Relaxed structures from a DFT study of interstitial Be at the 90° Shockley partial in Si (Fd-3m)

They can include metastable forms and reference structures, such as a clean host or a free molecule. Learned potentials proposed many of the starting structures, and made any amorphous part.

The defect in the dipole's cell (BeSi576, charge +1, net moment 1 μB), relaxed in r2SCAN:
577
Lattice="18.8602 -18.9094 0.0129 21.0645 18.9094 -0.0214 0 0 15.3992" pbc="T T T"
Si 19.642 -16.152 0.015
Si 21.83 -15.351 0.017
Si 15.074 -12.994 0.012
Si 21.737 -12.995 0.013
Si 17.295 -12.203 0.015
Si 23.921 -12.168 0.012
Si 10.546 -9.868 0.015
Si 17.26 -9.839 0.013
Si 23.893 -9.827 0.01
Si 19.486 -9.056 0.013
Si 19.512 -6.697 0.015
Si 26.112 -6.714 0.003
Si 28.331 -5.973 0.021
Si 8.258 -5.887 0.009
Si 15.067 -5.9 0.007
Si 21.738 -5.909 0.013
Si 21.835 -3.551 0.018
Si 28.333 -3.634 0.033
Si 15.165 -3.533 0.007
Si 3.682 -2.761 0.016
Si 17.438 -2.76 0.009
Si 24.063 -2.759 0.015
Si 17.733 -0.41 0.018
Si 24.332 -0.408 0.007
Si 1.087 0.395 0.025
Si 19.97 0.396 0.005
Si 20.254 2.745 0.012
Si 26.986 2.697 -0.008
Si 34.022 2.716 0.004
Si 7.339 2.787 0.001
Si 13.742 2.891 0.018
Si 29.312 3.411 0.045
Si 22.503 3.542 0.015
Si 15.951 3.601 0.01
Si 36.234 3.552 -0.001
Si 29.356 5.817 0.018
Si 16.014 5.936 0.009
Si 22.614 5.9 0.008
Si 31.604 6.638 -0.003
Si 18.225 6.706 0.004
Si 24.858 6.676 0.013
Si 24.891 9.043 0.004
Si 18.248 9.052 0.002
Si 13.848 9.818 0.021
Si 20.456 9.845 -0.003
Si 27.127 9.824 0.013
Si 13.83 12.152 0.048
Si 20.424 12.2 -0.009
Si 27.103 12.2 -0.001
Si 22.632 12.991 -0.008
Si 22.539 15.35 -0.013
Si 18.116 16.13 -0.019
Si 30.555 -2.878 0.053
Si 3.351 -0.401 0.078
Si 7.629 0.424 0.07
Si 13.347 0.609 0.266
Si 31.118 -0.581 0.645
Si 11.134 0.613 1.257
Si 33.375 -0.598 1.635
Si 11.718 -3.428 1.807
Si 10.577 2.864 1.761
Si 16.328 -16.145 1.937
Si 18.529 -15.345 1.941
Si 18.424 -12.989 1.937
Si 25.024 -12.963 1.923
Si 13.897 -12.257 1.936
Si 20.631 -12.2 1.936
Si 13.891 -9.865 1.929
Si 20.595 -9.845 1.934
Si 27.185 -9.823 1.908
Si 16.131 -9.066 1.94
Si 29.405 -9.105 1.925
Si 9.429 -9.045 1.942
Si 22.803 -9.047 1.936
Si 29.395 -6.785 1.935
Si 16.162 -6.69 1.943
Si 22.827 -6.698 1.936
Si 9.434 -6.64 1.929
Si 18.408 -5.912 1.942
Si 25.043 -5.917 1.93
Si 11.685 -5.827 1.869
Si 25.126 -3.566 1.934
Si 4.835 -3.538 1.945
Si 18.508 -3.549 1.948
Si 33.747 -2.889 1.899
Si 20.756 -2.757 1.943
Si 14.055 -2.704 1.911
Si 20.998 -0.402 1.946
Si 27.564 -0.43 1.914
Si 23.248 0.398 1.924
Si 37.722 0.406 1.911
Si 23.601 2.741 1.936
Si 4.076 2.758 1.932
Si 16.964 2.751 1.939
Si 32.736 3.385 1.924
Si 19.19 3.543 1.939
Si 25.895 3.499 1.939
Si 6.227 3.604 1.904
Si 12.711 3.725 1.923
Si 32.72 5.8 1.917
Si 19.296 5.898 1.931
Si 25.98 5.872 1.933
Si 12.734 6.033 1.93
Si 14.949 6.734 1.934
Si 21.519 6.695 1.932
Si 8.342 6.763 1.862
Si 28.266 9.023 1.935
Si 14.954 9.061 1.94
Si 21.555 9.054 1.926
Si 17.153 9.842 1.926
Si 23.78 9.843 1.926
Si 17.121 12.185 1.92
Si 23.756 12.207 1.921
Si 19.312 12.983 1.916
Si 25.979 13.005 1.924
Si 19.217 15.334 1.907
Si 21.401 16.14 1.911
Si 21.09 18.499 1.923
Si 31.574 -5.977 1.984
Si 27.342 -2.789 1.964
Si 7.058 -2.709 1.955
Si 14.527 -0.376 2.013
Si 4.481 0.411 1.998
Si 16.745 0.397 1.968
Si 30.386 2.64 2.022
Si 28.246 6.621 1.959
Si 31.554 -3.631 2.057
Si 6.793 -0.343 2.106
Si 29.768 0.341 2.319
Si 11.234 -0.345 3.464
Si 34.261 0.345 3.67
Si 9.467 3.68 3.695
Si 26.087 -9.075 3.84
Si 12.774 -9.035 3.846
Si 12.79 -6.635 3.825
Si 10.658 -2.652 3.754
Si 36.574 -0.419 3.773
Si 1.108 0.404 3.842
Si 26.496 0.365 3.818
Si 33.989 2.708 3.822
Si 13.684 2.779 3.83
Si 36.214 3.533 3.831
Si 9.449 6.005 3.764
Si 18.238 9.033 3.846
Si 24.908 9.06 3.849
Si 20.446 9.834 3.85
Si 20.416 12.189 3.842
Si 27.147 12.248 3.844
Si 16.016 12.956 3.847
Si 22.622 12.981 3.843
Si 22.523 15.337 3.835
Si 18.105 16.144 3.822
Si 19.649 -16.148 3.866
Si 21.834 -15.344 3.868
Si 15.065 -13.011 3.856
Si 21.734 -12.994 3.862
Si 17.289 -12.215 3.86
Si 23.926 -12.198 3.858
Si 10.546 -9.874 3.861
Si 17.261 -9.851 3.859
Si 23.888 -9.855 3.857
Si 19.486 -9.064 3.859
Si 19.517 -6.704 3.86
Si 26.087 -6.748 3.853
Si 28.301 -6.045 3.853
Si 15.051 -5.874 3.866
Si 21.741 -5.909 3.861
Si 8.322 -5.807 3.862
Si 28.319 -3.738 3.865
Si 21.841 -3.555 3.86
Si 34.81 -3.611 3.862
Si 15.123 -3.497 3.874
Si 8.31 -3.392 3.853
Si 3.658 -2.77 3.86
Si 24.067 -2.764 3.858
Si 17.415 -2.747 3.875
Si 3.338 -0.409 3.867
Si 17.704 -0.397 3.938
Si 24.278 -0.41 3.851
Si 13.43 0.422 3.906
Si 19.967 0.397 3.901
Si 20.263 2.746 3.865
Si 26.978 2.693 3.888
Si 7.294 2.889 3.856
Si 15.901 3.547 3.86
Si 22.512 3.543 3.861
Si 29.355 5.814 3.912
Si 15.993 5.898 3.856
Si 22.624 5.905 3.855
Si 31.606 6.63 3.852
Si 18.207 6.683 3.854
Si 24.87 6.686 3.854
Si 11.642 6.767 3.851
Si 11.637 9.087 3.856
Si 13.848 9.829 3.858
Si 27.149 9.854 3.853
Si 13.83 12.16 3.879
Si 30.445 -2.857 4.008
Si 29.319 3.412 3.975
Si 7.704 0.6 4.122
Si 29.895 -0.613 4.532
Si 9.907 0.604 5.124
Si 27.69 -0.617 5.554
Si 10.444 2.848 5.628
Si 11.707 -3.438 5.74
Si 33.422 -0.434 5.699
Si 37.7 0.395 5.697
Si 8.355 6.744 5.714
Si 19.216 15.341 5.75
Si 21.105 18.507 5.736
Si 16.302 -16.156 5.781
Si 18.51 -15.358 5.788
Si 18.413 -12.999 5.788
Si 25.022 -12.948 5.796
Si 13.942 -12.207 5.781
Si 20.622 -12.21 5.788
Si 20.586 -9.855 5.787
Si 13.915 -9.832 5.769
Si 27.192 -9.833 5.76
Si 9.428 -9.051 5.787
Si 22.794 -9.063 5.781
Si 29.398 -9.071 5.791
Si 16.15 -9.05 5.782
Si 16.179 -6.683 5.78
Si 22.813 -6.717 5.786
Si 29.395 -6.749 5.798
Si 9.432 -6.649 5.784
Si 31.598 -6.005 5.824
Si 18.423 -5.908 5.785
Si 25.024 -5.948 5.78
Si 11.679 -5.835 5.763
Si 4.819 -3.555 5.776
Si 25.084 -3.613 5.786
Si 18.529 -3.55 5.786
Si 27.294 -2.901 5.775
Si 20.78 -2.754 5.789
Si 33.706 -2.795 5.769
Si 7.027 -2.712 5.769
Si 14.014 -2.699 5.822
Si 21.058 -0.405 5.807
Si 4.32 0.405 5.819
Si 23.297 0.401 5.8
Si 16.95 2.745 5.79
Si 4.08 2.769 5.781
Si 23.596 2.75 5.791
Si 19.184 3.537 5.787
Si 25.87 3.525 5.793
Si 32.86 3.509 5.781
Si 6.236 3.627 5.8
Si 12.656 3.58 5.756
Si 12.701 5.925 5.762
Si 19.293 5.895 5.78
Si 25.97 5.891 5.786
Si 32.785 5.882 5.772
Si 14.913 6.694 5.774
Si 21.52 6.686 5.781
Si 28.227 6.658 5.807
Si 14.935 9.034 5.777
Si 21.554 9.046 5.774
Si 28.258 9.045 5.785
Si 17.143 9.813 5.768
Si 23.78 9.831 5.775
Si 17.121 12.155 5.758
Si 23.751 12.196 5.766
Si 19.306 12.984 5.761
Si 25.972 12.989 5.767
Si 21.404 16.144 5.756
Si 31.582 -3.682 5.864
Si 6.527 -0.378 5.881
Si 16.582 0.404 5.862
Si 30.637 2.679 5.882
Si 14.26 -0.338 5.955
Si 31.24 0.374 6.153
Si 9.812 -0.376 7.309
Si 10.406 -2.684 7.597
Si 26.776 0.333 7.574
Si 34.522 0.369 7.591
Si 9.463 3.672 7.588
Si 9.44 5.994 7.641
Si 19.642 -16.152 7.714
Si 21.83 -15.35 7.716
Si 15.073 -12.996 7.711
Si 21.738 -12.993 7.712
Si 17.295 -12.203 7.715
Si 23.923 -12.165 7.712
Si 10.549 -9.865 7.714
Si 17.262 -9.838 7.712
Si 23.897 -9.823 7.709
Si 12.785 -9.053 7.696
Si 19.488 -9.054 7.712
Si 26.105 -9.043 7.686
Si 12.813 -6.668 7.675
Si 19.518 -6.693 7.715
Si 26.125 -6.703 7.702
Si 8.258 -5.886 7.708
Si 15.069 -5.898 7.707
Si 21.747 -5.904 7.713
Si 28.338 -5.941 7.72
Si 28.386 -3.597 7.728
Si 34.822 -3.64 7.661
Si 8.184 -3.513 7.697
Si 15.166 -3.532 7.708
Si 21.852 -3.545 7.717
Si 3.68 -2.761 7.714
Si 17.441 -2.758 7.711
Si 24.089 -2.755 7.711
Si 17.744 -0.409 7.726
Si 24.454 -0.414 7.666
Si 36.731 -0.415 7.654
Si 1.085 0.395 7.723
Si 19.988 0.394 7.718
Si 20.26 2.744 7.714
Si 27.023 2.693 7.679
Si 34.021 2.704 7.705
Si 7.338 2.787 7.7
Si 13.74 2.891 7.718
Si 29.331 3.431 7.739
Si 22.51 3.539 7.717
Si 36.23 3.549 7.699
Si 15.948 3.605 7.708
Si 29.363 5.829 7.72
Si 16.012 5.941 7.703
Si 22.617 5.898 7.71
Si 31.61 6.644 7.695
Si 11.643 6.737 7.682
Si 18.223 6.709 7.703
Si 24.861 6.672 7.714
Si 24.892 9.04 7.705
Si 11.641 9.059 7.688
Si 18.246 9.054 7.698
Si 13.852 9.806 7.706
Si 20.454 9.847 7.696
Si 27.127 9.825 7.711
Si 13.837 12.133 7.723
Si 20.421 12.202 7.688
Si 27.102 12.201 7.698
Si 16.024 12.934 7.675
Si 22.63 12.992 7.69
Si 22.536 15.351 7.685
Si 18.114 16.131 7.674
Si 30.599 -2.863 7.823
Si 3.35 -0.401 7.776
Si 7.629 0.424 7.77
Si 13.343 0.61 7.967
Si 31.154 -0.622 8.325
Si 11.131 0.613 8.957
Si 33.345 -0.617 9.348
Si 11.718 -3.426 9.506
Si 10.575 2.864 9.46
Si 16.329 -16.147 9.635
Si 18.529 -15.345 9.64
Si 18.425 -12.989 9.636
Si 25.023 -12.963 9.622
Si 13.901 -12.254 9.635
Si 20.632 -12.199 9.636
Si 13.894 -9.862 9.628
Si 20.598 -9.843 9.634
Si 27.184 -9.825 9.607
Si 16.134 -9.063 9.639
Si 29.4 -9.1 9.626
Si 9.43 -9.041 9.64
Si 22.806 -9.044 9.636
Si 29.397 -6.78 9.632
Si 16.166 -6.687 9.642
Si 22.834 -6.694 9.636
Si 9.434 -6.638 9.628
Si 18.413 -5.908 9.64
Si 25.05 -5.912 9.629
Si 11.686 -5.825 9.568
Si 25.143 -3.56 9.637
Si 4.833 -3.539 9.644
Si 18.517 -3.544 9.646
Si 33.767 -2.906 9.603
Si 20.77 -2.753 9.639
Si 14.054 -2.703 9.61
Si 21.066 -0.403 9.638
Si 27.622 -0.441 9.619
Si 23.352 0.384 9.608
Si 37.718 0.403 9.602
Si 23.623 2.736 9.632
Si 4.075 2.757 9.631
Si 16.963 2.755 9.638
Si 32.744 3.39 9.622
Si 19.189 3.545 9.637
Si 25.916 3.483 9.631
Si 6.226 3.604 9.604
Si 12.709 3.725 9.622
Si 32.725 5.805 9.616
Si 19.294 5.9 9.629
Si 25.989 5.862 9.63
Si 12.733 6.032 9.629
Si 14.948 6.731 9.631
Si 21.518 6.695 9.63
Si 8.34 6.762 9.562
Si 28.266 9.03 9.635
Si 14.955 9.057 9.633
Si 21.554 9.055 9.624
Si 17.153 9.841 9.623
Si 23.779 9.843 9.625
Si 17.121 12.183 9.614
Si 23.754 12.208 9.619
Si 19.311 12.984 9.615
Si 25.978 13.004 9.623
Si 19.216 15.334 9.602
Si 21.4 16.14 9.609
Si 21.087 18.499 9.619
Si 31.604 -6.06 9.683
Si 31.616 -3.749 9.708
Si 27.365 -2.793 9.659
Si 7.056 -2.709 9.654
Si 14.525 -0.375 9.711
Si 4.479 0.411 9.697
Si 16.742 0.401 9.665
Si 30.396 2.661 9.723
Si 28.248 6.631 9.656
Si 6.792 -0.343 9.805
Si 29.821 0.355 9.958
Si 11.231 -0.345 11.163
Si 34.271 0.338 11.353
Si 9.466 3.679 11.395
Si 26.093 -9.066 11.539
Si 12.777 -9.03 11.545
Si 12.791 -6.632 11.524
Si 10.657 -2.652 11.454
Si 36.581 -0.419 11.474
Si 1.106 0.403 11.54
Si 33.994 2.704 11.519
Si 13.683 2.779 11.528
Si 36.218 3.532 11.53
Si 9.448 6.003 11.463
Si 31.612 6.64 11.549
Si 24.872 6.682 11.548
Si 18.237 9.034 11.546
Si 24.908 9.058 11.545
Si 20.445 9.834 11.549
Si 20.414 12.19 11.541
Si 27.145 12.249 11.544
Si 16.024 12.944 11.55
Si 22.621 12.981 11.542
Si 22.521 15.338 11.534
Si 18.117 16.142 11.526
Si 19.65 -16.147 11.565
Si 21.835 -15.343 11.568
Si 15.067 -13.011 11.555
Si 21.736 -12.992 11.561
Si 17.291 -12.214 11.559
Si 23.928 -12.194 11.557
Si 10.548 -9.867 11.56
Si 17.262 -9.849 11.558
Si 23.892 -9.85 11.556
Si 19.488 -9.062 11.558
Si 19.52 -6.702 11.559
Si 26.098 -6.735 11.553
Si 28.314 -6.017 11.554
Si 15.053 -5.871 11.565
Si 21.745 -5.906 11.559
Si 8.321 -5.807 11.562
Si 28.352 -3.698 11.573
Si 34.83 -3.624 11.555
Si 15.125 -3.495 11.572
Si 21.847 -3.55 11.559
Si 8.309 -3.392 11.552
Si 30.548 -2.943 11.645
Si 3.656 -2.77 11.56
Si 24.076 -2.759 11.556
Si 17.417 -2.744 11.57
Si 3.337 -0.41 11.566
Si 17.716 -0.395 11.625
Si 24.353 -0.408 11.574
Si 13.427 0.422 11.603
Si 19.986 0.395 11.579
Si 26.604 0.36 11.557
Si 20.267 2.746 11.559
Si 26.994 2.702 11.598
Si 7.293 2.888 11.556
Si 22.518 3.539 11.552
Si 15.899 3.551 11.559
Si 29.359 5.836 11.61
Si 15.991 5.902 11.557
Si 22.625 5.903 11.55
Si 18.206 6.684 11.553
Si 11.641 6.765 11.55
Si 11.638 9.084 11.554
Si 13.858 9.799 11.567
Si 27.148 9.856 11.553
Si 13.849 12.118 11.585
Si 29.319 3.44 11.661
Si 7.703 0.599 11.822
Si 30.158 -0.683 12.08
Si 9.906 0.604 12.825
Si 10.444 2.848 13.328
Si 11.708 -3.437 13.439
Si 27.628 -0.605 13.448
Si 33.482 -0.457 13.395
Si 37.706 0.394 13.397
Si 8.355 6.742 13.413
Si 21.11 18.507 13.437
Si 16.304 -16.157 13.481
Si 18.512 -15.358 13.488
Si 18.413 -13 13.487
Si 25.022 -12.949 13.495
Si 13.946 -12.204 13.48
Si 20.622 -12.211 13.487
Si 20.584 -9.856 13.486
Si 13.915 -9.829 13.469
Si 27.192 -9.835 13.459
Si 22.792 -9.066 13.481
Si 29.398 -9.076 13.488
Si 9.428 -9.05 13.487
Si 16.151 -9.049 13.481
Si 29.395 -6.754 13.493
Si 16.178 -6.682 13.479
Si 22.808 -6.721 13.486
Si 9.432 -6.648 13.484
Si 25.018 -5.954 13.479
Si 31.608 -6.042 13.523
Si 18.423 -5.908 13.483
Si 11.679 -5.835 13.463
Si 31.613 -3.726 13.544
Si 4.819 -3.556 13.476
Si 25.064 -3.621 13.486
Si 18.527 -3.549 13.482
Si 27.271 -2.907 13.482
Si 20.776 -2.754 13.485
Si 33.726 -2.819 13.469
Si 7.027 -2.712 13.469
Si 14.015 -2.698 13.52
Si 21.052 -0.404 13.494
Si 4.319 0.405 13.518
Si 16.584 0.404 13.55
Si 23.286 0.404 13.485
Si 16.951 2.746 13.486
Si 4.079 2.769 13.48
Si 23.591 2.752 13.488
Si 19.185 3.536 13.481
Si 25.863 3.529 13.492
Si 32.871 3.523 13.474
Si 6.235 3.626 13.499
Si 12.657 3.579 13.455
Si 12.702 5.924 13.461
Si 19.293 5.895 13.478
Si 25.968 5.894 13.484
Si 32.787 5.893 13.47
Si 14.914 6.69 13.483
Si 21.52 6.685 13.476
Si 28.225 6.661 13.508
Si 14.937 9.03 13.494
Si 21.554 9.045 13.472
Si 28.257 9.047 13.486
Si 17.145 9.81 13.472
Si 23.779 9.831 13.472
Si 17.125 12.151 13.463
Si 23.751 12.195 13.465
Si 19.308 12.983 13.465
Si 25.972 12.989 13.467
Si 19.221 15.34 13.455
Si 21.407 16.143 13.46
Si 6.527 -0.378 13.581
Si 14.262 -0.337 13.649
Si 30.632 2.724 13.565
Si 31.344 0.459 13.803
Be 29.641 -0.956 14.279
Si 9.813 -0.377 15.01
Si 10.407 -2.685 15.296
Si 34.546 0.387 15.285
Si 9.464 3.672 15.287
Si 9.44 5.995 15.341
Si 12.783 -9.056 15.396
Si 26.101 -9.051 15.385
Si 12.811 -6.67 15.374
Si 34.823 -3.645 15.373
Si 8.184 -3.513 15.396
Si 36.746 -0.414 15.36
Si 26.597 0.356 15.35
Si 11.645 6.735 15.381
Si 11.642 9.058 15.387
Si 16.025 12.93 15.38
